compound	system	functional	remark	total ionisation cross section σ_ion for 10 eV electrons [Å²]	total ionisation cross section σ_ion for 12 eV electrons [Å²]	total ionisation cross section σ_ion for 15 eV electrons [Å²]	total ionisation cross section σ_ion for 20 eV electrons [Å²]	total ionisation cross section σ_ion for 30 eV electrons [Å²]	total ionisation cross section σ_ion for 50 eV electrons [Å²]
gaseous ReF	name: rhenium monofluoride	binary-encounter-Bethe (BEB) theory on Hartree-Fock orbitals with an ωB97M-V threshold	not checked against measurements; its ionization threshold is unsure; Hartree-Fock's electronic state may differ from DFT's; a ground state's spin is unsure	0.274	0.685	1.49	2.73	4.44	5.68
gaseous Mo(PF3)4	name: tetrakis(trifluorophosphine)molybdenum	binary-encounter-Bethe (BEB) theory on Hartree-Fock orbitals with an ωB97M-V threshold	not checked against measurements; Hartree-Fock's electronic state may differ from DFT's	0.358	1.19	2.41	4.81	11.8	19.7
gaseous TiMe4	name: tetramethyltitanium	binary-encounter-Bethe (BEB) theory on Hartree-Fock orbitals with an ωB97M-V threshold	not checked against measurements; Hartree-Fock's electronic state may differ from DFT's	0.168	0.989	2.51	6.52	11.8	15.8
gaseous Al(allyl)	name: (allyl)aluminium	binary-encounter-Bethe (BEB) theory on Hartree-Fock orbitals with an ωB97M-V threshold	not checked against measurements	0.979	2.08	3.46	5.87	8.95	11.0
gaseous Te(NH2)2	name: diamidotellurium	binary-encounter-Bethe (BEB) theory on Hartree-Fock orbitals with an ωB97M-V threshold	not checked against measurements	0.551	1.29	2.72	4.84	7.71	9.80
gaseous Ru(OMe)2	name: dimethoxoruthenium	binary-encounter-Bethe (BEB) theory on Hartree-Fock orbitals with an ωB97M-V threshold	not checked against measurements; Hartree-Fock's electronic state may differ from DFT's	0.113	0.495	1.63	4.28	8.49	12.3
gaseous GaFCl	name: chlorofluorogallium	binary-encounter-Bethe (BEB) theory on Hartree-Fock orbitals with an ωB97M-V threshold	not checked against measurements	0.0128	0.161	0.735	2.15	4.21	6.04
gaseous Si(O)H	name: hydridooxosilicon	binary-encounter-Bethe (BEB) theory on Hartree-Fock orbitals with an ωB97M-V threshold	not checked against measurements	0.0198	0.182	0.710	1.81	3.38	4.62
gaseous CoI(CO)3	name: tricarbonyliodocobalt	binary-encounter-Bethe (BEB) theory on Hartree-Fock orbitals with an ωB97M-V threshold	not checked against measurements; its ionization threshold is unsure; Hartree-Fock's electronic state may differ from DFT's; a ground state's spin is unsure	0.415	1.66	3.39	5.80	10.1	13.8
gaseous Zr(OMe)4(OH2)	name: aquatetramethoxozirconium	binary-encounter-Bethe (BEB) theory on Hartree-Fock orbitals with an ωB97M-V threshold	not checked against measurements; Hartree-Fock's electronic state may differ from DFT's	0.0828	0.586	2.36	6.66	14.1	21.0
gaseous NHSiMe3	name: trimethylsilylaminyl radical	binary-encounter-Bethe (BEB) theory on Hartree-Fock orbitals with an ωB97M-V threshold	not checked against measurements	0.0206	0.200	1.15	4.33	8.93	12.8
gaseous SiH(OMe)	name: hydrido(methoxo)silicon	binary-encounter-Bethe (BEB) theory on Hartree-Fock orbitals with an ωB97M-V threshold	not checked against measurements	0.263	0.773	1.63	3.30	5.77	7.65
gaseous Fe(CO)2(NO)2	name: dicarbonyldinitrosyliron	binary-encounter-Bethe (BEB) theory on Hartree-Fock orbitals with an ωB97M-V threshold	not checked against measurements; its ionization threshold is unsure; Hartree-Fock's electronic state may differ from DFT's; spin-contaminated	0.0750	0.380	1.00	2.39	6.07	10.2
gaseous Te2	name: ditellurium	binary-encounter-Bethe (BEB) theory on Hartree-Fock orbitals with an ωB97M-V threshold	not checked against measurements; its ionization threshold is unsure	1.36	3.01	5.48	8.21	10.9	11.7
gaseous SbEtCl2	name: dichloro(ethyl)antimony	binary-encounter-Bethe (BEB) theory on Hartree-Fock orbitals with an ωB97M-V threshold	not checked against measurements	0.107	0.506	2.25	6.05	11.2	15.1
gaseous Pd(OH)	name: hydroxopalladium	binary-encounter-Bethe (BEB) theory on Hartree-Fock orbitals with an ωB97M-V threshold	not checked against measurements; Hartree-Fock's electronic state may differ from DFT's	0.0996	0.432	1.38	3.06	5.28	7.19